Simulation summary

A surface Co atom (bonded to 9 Co, and to O and C of the adsorbate; 0.1 Å above the adsorbate-free surface's top heavy atom; one of 3 alike) beside intact adsorbed W(CO)6 on bare Co(0001) slab (1.19 nm⁻² coverage) was studied in r2SCAN ΔSCF on r2SCAN+rVV10 geometries (remark: its lab check passed, but had no case like this; its calibration, in a metal, may not carry over; at best metastable, as a reacted form is lower; about the mean of a spin-split line), where its Co 2p3/2 core-level binding energy (CLBE, Fermi-level reference, aligned to one measured peak) equals 778.29 eV.
Ge on Ga's site with added H near the interface of Si3N4 on the polar faces of GaN (3.2 Å from the Si3N4/Ga-face GaN(0001) interface (interface 1), on the GaN side) was studied in HISS (remark: one site in one model; a metastable level in HSE06; the passivant doesn't stay bonded at the defect; its depth differs with its charge; the same calculation in HSE06 missed its lab check), where its Fermi level position above the GaN VBM where the stable charge state changes between +2 and +1 equals 2.98 eV and its Fermi level position above the GaN VBM where the stable charge state changes between +1 and 0 equals 3.15 eV.
Within optB88-vdW//rev-vdW-DF2, the reaction (MeCp)* → cyclo[C(CH3)CHCCHCH]* + H* on Al-terminated D023-ZrAl3(110) (remark: the same calculation in rev-vdW-DF2 missed its lab check) is found to have a reaction barrier measured from the adsorbed reactant of 1.35 eV.
The (Si_Al–Si_Al) defect complex in sapphire (aluminum(III) oxide) (charge -1, spin 1/2, about C3 symmetry, nucleus: O with 4 Al at 1.87 to 1.98 Å, 2.69 Å from the atom with the most spin, mean of 3 alike) was studied in HSE06 (remark: this charge is never the stable one), where its atomic p spin population ρp (PAW sphere) equals 0.033 electrons.
In on P's site in zinc-blende InP (space group F-43m) (charge -1, spin 1/2, about Cs symmetry, nucleus: P with 4 In at 2.54 to 2.61 Å, 4.14 Å from the atom with the most spin, mean of 2 alike) was studied in DD-PBE0 on HSE06 geometries, where its Voronoi spin population of the atom equals 0.045 electrons.
An O atom (bonded to 1 In and 3 Zn; 3.45 Å from the defect) at an O vacancy (charge +2; the missing O was bonded to 1 In and 2 Zn; nearest metals Zn at 2.0 Å, Zn at 2.1 Å, In at 2.2 Å, Zn at 3.4 Å and Zn at 3.6 Å) in amorphous ternary oxide containing indium and zinc in a mole ratio of 1 to 1 was studied in r²SCAN (remark: not checked against measurements; a learned potential made the glass; without the cell's charged background, about 0.2 eV higher per unit of positive charge; with the core hole its sign may differ), where its initial-state O 1s binding energy relative to the average for oxygen in the defect-free film equals 0.12 eV and its O 1s binding energy shift in the initial-state approximation, relative to the same atom without the defect equals 0.12 eV.
the elementary step SiH3Cl* → SiH3* + Cl* on NbSi2(10-12) (Si termination) with N(CH3)2 pre-adsorbed at 3.9 per nm² (1.53 nm² surface supercell) was studied in r2SCAN+rVV10//rev-vdW-DF2 (remark: the same calculation in rev-vdW-DF2 missed its lab check on clean surfaces' barriers; an adsorbed state may be short-lived; the layer rearranges into a higher form than its reference, and a lower one may exist; only an estimate, as no saddle converged), where its reaction barrier measured from the adsorbed reactant equals 0.17 eV.
Within rev-vdW-DF2//r2SCAN+rVV10, the reaction I* + H* → HI(g) (recombinative desorption) at two top atoms that face each other across a trough (Si-I and Ge-H) on H/Si(110) surface, H-covered everywhere but the reaction site (surface cell area 1.25 nm²) (remark: not checked against measurements) is found to have a reaction energy ΔEr to the isolated products of 2.79 eV.
Within RPBE//r2SCAN+rVV10, the reaction Sn(OCH3)3* + F* → Sn vacancy + SnF(OCH3)3(g) at a top Sn atom (originally bonded to 5 O and 1 F) on fluorine-terminated rutile SnO2(110) at 9.3 F nm⁻² (surface unit cell of 1.29 nm²) (remark: not checked against measurements; a state may be metastable; sensitive to the slab's thickness; the last uptake includes an O atom's return to its site) is found to have an energy to desorb the etch product of 0.73 eV.
An ordered monolayer of the thiol C18H38S (R-SH → RS* + H*, R = octadecyl, H* on a surface anion) on pristine MgO(100) (coverage 4.55 molecules nm⁻², 2 per surface cell) was studied in BEEF-vdW on rev-vdW-DF2 geometries (remark: this kind of calculation missed its lab check; such changes were mostly too negative; protons moved, so the layer isn't quite the equation's product), where its work function shift ΔΦ on coating (vacuum-level step, excluding band bending) equals 0.72 eV.
The (B_Ga–Mn_Ga) defect complex in gallium mononitride (GaN) (charge -1, spin 5/2, about C1 symmetry, nucleus: Ga with 4 N at 1.90 to 1.96 Å, 3.24 Å from the atom with the most spin) was studied in DD-PBE0 on HSE06 geometries (remark: the isotropic part lacks core polarization), where its isotropic hyperfine parameter a(⁶⁹Ga) equals 9.96 MHz and its dipolar hyperfine coupling T(⁶⁹Ga) (A∥ = A_iso + 2T) equals 0.58 MHz.
the gas-phase formation of MoO(CH3CH2O)Cl3 and HCl from MoOCl4 and CH3CH2OH by protonolysis was studied in ωB97M-V//ωB97X-D3(BJ), where its transmission coefficient κ (Eckart tunneling, highest TS, 100 °C) equals 1, its transmission coefficient κ (Eckart tunneling, highest TS, 200 °C) equals 1, its transmission coefficient κ (Eckart tunneling, highest TS, 300 °C) equals 1 and its transmission coefficient κ (Eckart tunneling, highest TS, 400 °C) equals 1.
Within r2SCAN+rVV10, an SnS-type monolayer of SnTe (in a form that is relaxed from a start with the two planes slid opposite ways, and the metals close together between the chalcogens, on the polar form's lattice) (remark: not checked against measurements) is found to have a total-energy difference E − E(polar) of 154.03 meV per 4-atom cell.
Within HISS, V_Ga in the near-interface region of an amorphous HfO2/amorphous InGaZnO4 heterostructure (a-InGaZnO4 side of interface 1, d = 1.0 Å) (remark: one site in one model; a metastable level in HSE06; the defect moves or rebonds away from this site; the same calculation in HSE06 missed its lab check) is found to have a (-2/-3) charge transition level above the VBM of amorphous InGaZnO4 of 2.36 eV.
Within ωB97X-D3(BJ), the reactant complex of the gas-phase protolysis Al(CH3CH(CH3)O)(CH3)(NH2) + NH3 → Al(CH3CH(CH3)O)(NH2)2 + CH4 (singlet spin state) is found to have a ΔS with respect to the free reactants at 298 K and 1 bar of -131.9 J/(mol K) and a Hirshfeld partial charge summed over the first reactant's atoms of -0.31 e.
The reaction Si-O + HBr → Si-Br + H-O of one molecule with one Si-O bond in a-SiOCN containing 11 at.% H (Si40O40N18C10H14 cell) (attack at the Si of one SiO3N1 unit, 1.62 Å bond taken as typical, leaving O shared by 2 Si with a bridging angle of 120°) was studied in r2SCAN+rVV10 (remark: this method missed its lab check on reaction energies; the glass is a bond-switching model; the attacked bond doesn't fully break), where its ΔrG at 25 °C and gas partial pressures of 1 bar each equals 2.16 eV, its ΔrG at 400 °C and gas partial pressures of 1 bar each equals 2.75 eV and its ΔrG at 900 °C and gas partial pressures of 1 bar each equals 3.50 eV.